Calculated properties

compound; symmetry; system; method; work function Φ [eV]
tetragonal ScZrTe (001); P4/nmm; d_slab = 7.9 Å; vdW-DF; 2.61